formula	space group	case	method	remark	result
amorphous In-Ga-Zn-O (In:Ga:Zn = 1:2:1)	-	O atom (bonded to 2 Ga and 2 Zn; 3.00 Å from the defect) at interstitial H (charge -1; as H on metal; nearest metals Zn at 1.6 Å, Zn at 1.8 Å, Zn at 2.9 Å, In at 3.3 Å and Ga at 3.5 Å)	LAK on r2SCAN geometries	such values missed their lab check; a learned potential made the glass; usually not the lowest form at this charge; includes a lasting rearrangement of the glass	NQCC C_Q for ¹⁷O 2.62 MHz
interstitial hydrogen under the surface of ferromagnetic cobalt(0001)	-	weakest-bound of 5 H_ads per cell (10.5 nm⁻²) taken to its lowest-energy H_sub site ≤ 2.15 Å deep, the rest remaining H_ads	rev-vdW-DF2	-	ν_min(H) (lowest of 3 modes, fixed host) 880 cm^-1; H vibrational frequency (second highest of three modes, frozen lattice) 1033 cm^-1; largest of the three hydrogen vibration frequencies in the rigid-lattice approximation 1081 cm^-1
BN	F-43m	Mg on B's site next to a vacancy of N, charge +1, spin 1/2, about C3v symmetry	HSE06	-	integrated spin density summed over all B sites 0.59 electrons; integrated spin density summed over all Mg sites 0.17 electrons; integrated spin density summed over all N sites 0.24 electrons
gaseous Y(OH)(OEt)2	-	name: diethoxo(hydroxo)yttrium	ωB97X-D3(BJ)	-	distance from the Y centre to the nearest ligand O atom 2.034 angstrom; maximum Y–O distance (central atom to ligand) 2.040 angstrom; min ∠O-Y-O 119 °; largest O–Y–O bond angle 120 °
(111) face of bare nickel	-	ordered monolayer of the carboxylic acid C12H24O3 (R-COOH → RCOO* + ½ H2, R = 11-hydroxyundecyl), 3.85 molecules/nm², 1 per cell	rev-vdW-DF2	not checked against measurements	grafting energy per molecule from the vapour onto the ungrafted surface (favourable when negative) -1.81 eV; ΔE_rxn per unit area (vs uncoated surface + gas, negative if exothermic) -7.0 eV/nm²; WF of the uncoated surface 5.37 eV
the first intermediate in the aqueous cleavage of the In-P bond of In(OH)2(H2O)-PH2 (a cluster model of InP) by H2SO4	-	3 further explicit waters, etchant at 1 mol/L, its parts already together, a path on which the metal first binds the new group; at this point: with the bond whole and no new group other than water on the metal	B3LYP-D4/C-PCM	-	In(central)–P(leaving) bond length 2.661 angstrom
monoclinic zirconia	-	Va_{O}–Mg_{Zr} complex, charge -1, spin 1/2, on the O site with 3 Zr at a mean 2.09 Å, about C1 symmetry, nucleus: Zr with 6 O at 2.05 to 2.26 Å, 3.43 Å from the atom with the most spin	PBEsol on HSE06 geometries	hardly checked against measurements for such a metal; much of the isotropic part may be the PAW potential's error; the isotropic part is numerically unsure by about 3 MHz; the orbital term is left out, and may be large; the isotropic part lacks core polarization	isotropic hyperfine parameter a for zirconium-91 -57.2 MHz
ordered Mg0.5Zn0.5Se	P-4m2	Re_{Mg}, ordered alloy, chemical potentials vs. elemental references: 0 eV (Re), 0 eV (Mg)	r2SCAN+rVV10 with HSE06 band edges	the defect may not keep this charge in a larger cell; an unsure finite-size correction; not checked against measurements	formation energy at the VBM for charge state +4 3.78 eV
osmium	P63/mmc	freestanding (0001) thin film (t = 1.08 nm), 5 atomic layers thick, top surface covered by an ordered hydrogen overlayer at 7.7 atoms nm⁻², T = 300 K, current ∥ [11-20]	PBEsol on rescaled r2SCAN geometries	not checked against measurements	Sharvin conductance per unit width with EF shifted by -0.2 eV 16.7 G₀/nm; Sharvin conductance per unit width with EF shifted by -0.1 eV 18.0 G₀/nm; Sharvin conductance per unit width with EF shifted by +0.1 eV 18.4 G₀/nm; Sharvin conductance per unit width with EF shifted by +0.2 eV 18.8 G₀/nm
HBr-adsorbed Cu2O(111) (surface density 7.3 HBr nm⁻², no preadsorbed species)	-	lateral cell area of 1.24 nm²	rev-vdW-DF2//r2SCAN+rVV10	a rebuilt layer, which a real surface needn't reach	vacuum level offset between the modified and unmodified surfaces (modified minus unmodified), referenced to the bulk-like region of the slab 0.09 eV
zincblende gallium arsenide	-	Pt_{Ga}	DD-RSH-CAM	unreliable, as a larger cell changes the relaxation energy greatly	reorganisation energy λ for electron capture by a centre of charge 0 0.18 eV
1,3-CHD* → cyclo[CH2CHCHCHCHCH]* + H* on the Rh(100) surface	-	chd: 1,3-cyclohexadiene	r2SCAN+rVV10//rev-vdW-DF2	not checked against measurements	surface reaction energy ΔE, each adsorbate in its own cell -0.72 eV
the gas-phase dissociative ionization e⁻ + YPhCl2 → YCl2 + Ph⁺ + 2 e⁻	-	-	CCSD(T)//ωB97X-D3(BJ)	not checked against measurements	thermodynamic threshold energy at 0 K 11.76 eV
ordered Hf0.5Zr0.5O2	Pc	N_{O}–Ga_{Hf} complex, polar orthorhombic phase, Hf and Zr in alternate (001) planes, charge +1, at a 3-fold site of O, C1 symmetry, local vibrational mode: the only one, mainly a stretch of O-N	HSE06 at r2SCAN's lattice	its lab check passed, but had no case like this	vibrational frequency in the harmonic approximation 1074 cm^-1
substitutional Zn on an Si site near the amorphous SiO2/amorphous InGaZnO4 interface	-	z = 1.0 Å into a-SiO2 (z = 0 at interface 1), bonding neighbors: 4 O	HSE06	one site in one model; a metastable level; not converged with the cell's size; this method missed its lab check	(-1/-2) charge transition level above the a-SiO2 VBM 1.64 eV; trap level (-1/-2) below EC of a-SiO2 5.83 eV
sapphire (alumina)	-	Ca_{Al}, charge 0, spin 1/2, about C1 symmetry, nucleus: Al with 6 O at 1.85 to 1.97 Å, 2.85 Å from the atom with the most spin	DD-PBE0 on HSE06 geometries	the isotropic part lacks core polarization	isotropic ²⁷Al HFCC -11.2 MHz; axial part b of the aluminum-27 hyperfine interaction (A∥ = A_iso + 2b) 0.73 MHz